[DD-PBE0] F-doped amorphous In-Ga-O (one F_O, In:Ga = 2:1), O site originally coordinated by Ga (1.84 Å) and two In (2.11 and 2.20 Å) (remark: a learned potential made the glass; not checked against measurements; one site in one model): Fermi level, counted upwards from the conduction band minimum, at which the ion takes two electrons and parts into a neutral O vacancy and a distant ion (charge +1) = 0.66 eV
[DD-PBE0] F on O's site in amorphous InGaZnO4, at an O site originally bonded to Zn at 1.91 Å, In at 2.09 Å, In at 2.18 Å, In at 2.27 Å (remark: a learned potential made the glass; not checked against measurements; one site in one model): Fermi level, counted upwards from the conduction band minimum, at which the ion takes two electrons and parts into a neutral O vacancy and a distant ion (charge +1) = -0.17 eV
[HISS] F on O's site in amorphous Ga-Zn oxide (Ga:Zn = 1:5), at an O site originally bonded to Ga at 1.80 Å, Ga at 1.82 Å, Zn at 1.96 Å (remark: a learned potential made the glass; not checked against measurements; one site in one model; includes a lasting rearrangement of the glass): Fermi level, counted upwards from the conduction band minimum, at which the ion takes two electrons and parts into a neutral O vacancy and a distant ion (charge +1) = -0.01 eV
[DD-PBE0] fluorine substituting for oxygen in amorphous indium gallium zinc oxide (In:Ga:Zn = 1:2:1), 3-fold O site, pre-defect distances 1.82/1.90 Å to Ga and 2.20 Å to In (remark: a learned potential made the glass; not checked against measurements; one site in one model): Fermi level, counted upwards from the conduction band minimum, at which the ion takes two electrons and parts into a neutral O vacancy and a distant ion (charge +1) = -0.01 eV
[HSE06 (relaxed in HSE06)] Cl-doped amorphous In-Ga-O (one Cl_O, In:Ga = 1:1), 3-fold O site, pre-defect distances 1.84/1.86 Å to Ga and 2.08 Å to In (remark: a learned potential made the glass; not checked against measurements; one site in one model; a lower form exists; includes a lasting rearrangement of the glass): Fermi level, counted upwards from the conduction band minimum, at which the ion takes two electrons and parts into a neutral O vacancy and a distant ion (charge +1) = 0.44 eV
[DFT-r2SCAN] chlorine substituting for oxygen in amorphous indium gallium zinc oxide (In:Ga:Zn = 1:4:1), original O-site coordination: Ga, Zn and In at 1.82, 1.96 and 2.08 Å, respectively (remark: a learned potential made the glass; not checked against measurements; one site in one model): Fermi level, counted upwards from the conduction band minimum, at which the ion takes two electrons and parts into a neutral O vacancy and a distant ion (charge +1) = 0.40 eV
[DFT-HSE06] Cl on O's site in amorphous In-Ga-Zn oxide (In:Ga:Zn = 2:1:2), at an O site originally bonded to Ga at 1.94 Å, Zn at 1.98 Å, Zn at 1.99 Å, In at 2.22 Å (remark: a learned potential made the glass; not checked against measurements; one site in one model): Fermi level, counted upwards from the conduction band minimum, at which the ion takes two electrons and parts into a neutral O vacancy and a distant ion (charge +1) = 0.88 eV
[DD-PBE0] fluorine substituting for oxygen in amorphous indium gallium zinc oxide (In:Ga:Zn = 3:2:1), per-site values, averaged (remark: a learned potential made the glass; not checked against measurements; some of the neutral vacancies are shallow in r2SCAN, and may ionise in a larger cell): Fermi level, counted upwards from the conduction band minimum, at which the ion takes two electrons and parts into a neutral O vacancy and a distant ion (charge +1) = 0.35 eV
[DFT-r2SCAN] chlorine substituting for oxygen in amorphous indium gallium zinc oxide (In:Ga:Zn = 10:1:1), at an O site with original In–O bond lengths of 2.01, 2.12 and 2.14 Å (remark: a learned potential made the glass; not checked against measurements; one site in one model; includes a lasting rearrangement of the glass): Fermi level, counted upwards from the conduction band minimum, at which the ion takes two electrons and parts into a neutral O vacancy and a distant ion (charge +1) = 0.69 eV
[HSE06 (relaxed in HSE06)] chlorine substituting for oxygen in amorphous indium gallium zinc oxide (In:Ga:Zn = 4:1:1), fourfold O site in the pristine host, with Zn at 1.96 Å and In at 2.09, 2.14 and 2.20 Å (remark: a learned potential made the glass; not checked against measurements; one site in one model; includes a lasting rearrangement of the glass): Fermi level, counted upwards from the conduction band minimum, at which the ion takes two electrons and parts into a neutral O vacancy and a distant ion (charge +1) = 0.71 eV